First-principles data

LDA predicts that B substituting for Si in Hg2SiTe4 (space group I-4) (1 in 5) has an energy of substitution of 1.37 eV.

r2SCAN predicts that Ca-site Mg (Mg_Ca) in SrCaSi4 (space group I-4m2) (sublattice concentration 1/5) has an energy of substitution of 2.18 eV.

PET-OMAD-S (machine-learned potential) gives Te-site S (S_Te) in CuAlSeTe (space group Cc) (sublattice concentration 1/10) an energy of substitution of -0.93 eV.

HSE06 gives N-site C (C_N) (site 3 of 8) in InGa4Al3N8 (space group Pm) (sublattice concentration 1/16) (remark: doubtful: it includes the strain energy of another functional's geometry) an energy of substitution of 4.31 eV.

r²SCAN+SOC gives Ge-site Zn (Zn_Ge) in LaRh6Ge3As (space group P-6m2) (sublattice concentration 1/9) (remark: doubtful: it includes the strain energy of another functional's geometry) an energy of substitution of 0.91 eV.

HSE06 gives Cu substituting for Ti in ramsdellite TiO2 (space group Pnma) (1 in 8) an energy of substitution of 10.73 eV.

LDA gives Si-site Zn (Zn_Si) (site 1 of 2) in α-Si3N4 (sublattice concentration 1/12) (remark: doubtful: it includes the strain energy of another functional's geometry) an energy of substitution of 6.48 eV.

N12 gives In-site Al (Al_In) (site 2 of 2) in In3GaAs2Sb2 (space group Pmm2) (sublattice concentration 1/12) (remark: doubtful: it includes the strain energy of another functional's geometry) an energy of substitution of -0.07 eV.

LDA predicts that P-site Te (Te_P) (site 2 of 4) in Ga4NP2As (space group Cm) (sublattice concentration 1/12) (remark: doubtful: it includes the strain energy of another functional's geometry) has an energy of substitution of 1.45 eV.

r2SCAN gives Fe substituting for Ru in Ru2Co (space group P-3m1) (1 in 18) an energy of substitution of -0.14 eV.

PET-OMat-S (machine-learned potential) predicts that Re substituting for Ag in Ag (space group Fm-3m) (1 in 27) has an energy of substitution of 3.38 eV.

SevenNet-0 (machine-learned potential) gives Li substituting for Cu (9-fold site) in Zr3Cu4Ge2 (space group P31m) (1 in 12) an energy of substitution of 0.39 eV.

PBEsol predicts that Fe substituting for Zr in ZrO2 (space group Pca21) (1 in 8) has an energy of substitution of 8.14 eV.

HSE06 gives Ge-site Ga (Ga_Ge) (site 5 of 5) in Sn3Ge5SeTe7 (space group P1) (sublattice concentration 1/10) (remark: doubtful: it includes the strain energy of another functional's geometry) an energy of substitution of -0.23 eV.

MS0 predicts that O-site Se (Se_O) (site 2 of 2) in 6H-BaRuO3 (sublattice concentration 1/18) (remark: doubtful: it includes the strain energy of another functional's geometry) has an energy of substitution of 4.27 eV.

BEEF-vdW predicts that Pb substituting for In (site 2 of 2) in InGaSb2 (space group R3m) (1 in 8) (remark: doubtful: it includes the strain energy of another functional's geometry) has an energy of substitution of 0.82 eV.

PBEsol gives Mn-site Fe (Fe_Mn) in TiVCrMn (space group P4mm) (sublattice concentration 1/8) an energy of substitution of -0.27 eV.

rev-vdW-DF2 predicts that Pb-site Na (Na_Pb) in PbSe2 (space group I4/mcm) (sublattice concentration 1/8) has an energy of substitution of -0.72 eV.

r²SCAN+SOC gives Ga-site Si (Si_Ga) (site 4 of 5) in Ga5Al3N5P3 (space group P3m1) (sublattice concentration 1/15) an energy of substitution of 0.35 eV.

PBEsol predicts that In-site Bi (Bi_In) in InVO4-V (sublattice concentration 1/4) has an energy of substitution of 0.86 eV.

PBEsol predicts that Al substituting for Ga in Ir7Ga (space group Fm-3m) (1 in 4) has an energy of substitution of -1.23 eV.

PBEsol gives Se-site As (As_Se) (site 2 of 4) in Hg5Zn2Se7 (space group P1) (sublattice concentration 1/14) an energy of substitution of 1.30 eV.

HSE06 gives Hf-site Zr (Zr_Hf) (site 1 of 2) in Hf2TiNbSi8 (space group Pm) (sublattice concentration 1/4) an energy of substitution of -0.36 eV.

PET-MAD-S 1.6 (machine-learned potential) gives Si-site Sb (Sb_Si) in Pt3Si (space group C2/m) (sublattice concentration 1/8) an energy of substitution of 1.92 eV.

HSE06 gives S-site Cl (Cl_S) (site 2 of 2) in Y6SbP2S3 (space group P-1) (sublattice concentration 1/9) an energy of substitution of 1.39 eV.

GAM predicts that Si substituting for Al in Pb2AlTaO6 (space group R-3) (1 in 4) has an energy of substitution of 2.78 eV.

HSE06 gives Bi substituting for Ge in Ag2GeS3 (space group Cmc21) (1 in 6) (remark: doubtful: it includes the strain energy of another functional's geometry) an energy of substitution of 1.78 eV.

r2SCAN predicts that Sr-site Pb (Pb_Sr) (6-fold site) in Sr2MoO5 (space group C2/m) (sublattice concentration 1/8) has an energy of substitution of 3.54 eV.

HSE06 gives Si-site P (P_Si) (site 3 of 5) in GeSi5 (space group Cc) (sublattice concentration 1/60) an energy of substitution of 0.42 eV.

HSE06+D3(BJ) predicts that Te-site Se (Se_Te) in V3Te2 (space group I4/mmm) (sublattice concentration 1/10) (remark: doubtful: it includes the strain energy of another functional's geometry) has an energy of substitution of -0.67 eV.

HSE06 gives Tl-site Zn (Zn_Tl) in Tl2ReCl6 (space group Fm-3m) (sublattice concentration 1/8) (remark: not the ground state; doubtful: it includes the strain energy of another functional's geometry) an energy of substitution of 2.50 eV.

r2SCAN predicts that S-site P (P_S) in Sc5Sb3S (space group P-31m) (sublattice concentration 1/6) has an energy of substitution of 1.23 eV.